InNb3 (Pm-3n), Re_In center, 1 of 8 replaced by mBEEF -> density of states within about 0.4 eV of the Fermi level 1.117 states/eV per atom
Mg14SnY (Amm2), Va_Mg^0 center (site 4 of 7), calculated in a cell of 32 atoms by DFT-r2SCAN -> density of states within about 0.4 eV of the Fermi level 0.424 states/eV per atom
L12 PdCu3 (Pm-3m) by DFT (LDA) -> density of states within about 0.4 eV of the Fermi level 0.390 states/eV per atom
D03 Fe3Ga (Fm-3m), Sn substituting for Ga, 25% Sn by r2SCAN+rVV10 -> density of states within about 0.4 eV of the Fermi level 0.743 states/eV per atom, spin polarisation near the Fermi level -58.84 %, net spin moment of the cell 30.4 μB, largest spin moment on one atom 2.713 μB
AlSc2Si2 (Immm), Va_Al^0 center, calculated in a cell of 40 atoms by DFT-r2SCAN -> density of states within about 0.4 eV of the Fermi level 0.472 states/eV per atom
TaSnS2Se2 (P-3m1), Sb substituting for S, 1 in 8 by OFR2 -> density of states within about 0.4 eV of the Fermi level 0.373 states/eV per atom
Ga3Mo2Ta4Zn (Amm2) by SG4 -> density of states within about 0.4 eV of the Fermi level 0.327 states/eV per atom
AsIn3Sb2 (Cm), Te_Sb center (next to 5 In and 1 Sb), 1 of 8 replaced by DFT-r2SCAN -> density of states within about 0.4 eV of the Fermi level 0.324 states/eV per atom
AlCu4Mo (C2) by v2-sregTM -> density of states within about 0.4 eV of the Fermi level 0.643 states/eV per atom, spin polarisation near the Fermi level -6.45 %, largest spin moment on one atom 0.447 μB
B20 AlPt, Sn_Pt center, 1 of 16 replaced by DFT-r2SCAN -> density of states within about 0.4 eV of the Fermi level 0.223 states/eV per atom
Co3Fe (I4/mmm), Va_Fe^0 center, calculated in a cell of 32 atoms by DFT-r2SCAN -> density of states within about 0.4 eV of the Fermi level 0.773 states/eV per atom, spin polarisation near the Fermi level -66.90 %, net spin moment of the cell 63 μB, largest spin moment on one atom 2.932 μB
Cr15Ge (Pm-3m) by WC -> density of states within about 0.4 eV of the Fermi level 0.737 states/eV per atom, largest spin moment on one atom 0.000 μB
Sc2Cu3Ga (R-3m), Cd substituting for Ga, 1 in 4 by DFT-HSE06 -> density of states within about 0.4 eV of the Fermi level 0.504 states/eV per atom
Au4In3Sb3 (P3m1), Cd_Au center (site 3 of 4), Cd doping level: 25% by DFT-HSE06 -> density of states within about 0.4 eV of the Fermi level 0.366 states/eV per atom
Ca2Cu4GeAs3 (P-4m2), neutral As-on-Cu antisite (site 1 of 3), 30-atom cell by DFT (LDA) -> density of states within about 0.4 eV of the Fermi level 0.238 states/eV per atom
AlMo6Ti (C2/m) by r2SCAN+rVV10 -> density of states within about 0.4 eV of the Fermi level 0.691 states/eV per atom
Cu2NiSi (I-4m2), Va_Ni^0 center, calculated in a cell of 32 atoms by DFT-PBEsol -> density of states within about 0.4 eV of the Fermi level 0.408 states/eV per atom
BiN2SnTi4 (P-6m2), Va_Ti^0 center (site 1 of 2), calculated in a cell of 32 atoms by r2SCAN+rVV10 -> density of states within about 0.4 eV of the Fermi level 0.598 states/eV per atom
AlCo2Ta (Fm-3m), Pd_Co center, 1 of 16 replaced by DFT-PBEsol -> density of states within about 0.4 eV of the Fermi level 0.594 states/eV per atom, spin polarisation near the Fermi level -6.37 %, net spin moment of the cell 14.49 μB, largest spin moment on one atom 1.021 μB
Ca3Pd4Al4 (I-42m), neutral Ca vacancy, 33-atom cell by DFT-PBEsol -> density of states within about 0.4 eV of the Fermi level 0.479 states/eV per atom
Rh3CoNi3Al7 (P1) by r2SCAN-L -> density of states within about 0.4 eV of the Fermi level 0.509 states/eV per atom
AsF2PSr2 (Pm) by DFT-PBEsol (remark: doubtful: it relaxed to a cell whose proportions differ from the given one's by over 8%) -> density of states within about 0.4 eV of the Fermi level 0.156 states/eV per atom, energy of mixing from SrAsF and SrPF in the Cmcm structure 9.015 meV/atom
Cu2MnNi2Pd4 (Imm2) by DFT-r2SCAN -> density of states within about 0.4 eV of the Fermi level 0.619 states/eV per atom, spin polarisation near the Fermi level -45.71 %, largest spin moment on one atom 3.967 μB, energy of mixing from MnPd4Cu4 and MnPd4Ni4 in the I4/mmm structure 16.11 meV/atom
SbTeY2 (R-3m), Te_Sb^0 center, calculated in a cell of 28 atoms by DFT-r2SCAN -> density of states within about 0.4 eV of the Fermi level 0.398 states/eV per atom